Calculated properties

Compound & Space group & Theory & Result \\
\hline
Cu2HgGeSe2S2 & C2 & DFT (r2SCAN) & mean on site force constant (Cu) 60 N/m; mean on site force constant (Hg) 64 N/m; mean on site force constant (Ge) 200 N/m; mean on site force constant (Se) 128 N/m; mean on site force constant (S) 140 N/m \\
AuCl (aurous chloride) & I4$_{1}$/amd & r2SCAN and r2SCAN+rVV10 & highest polar longitudinal frequency 327 cm-1 \\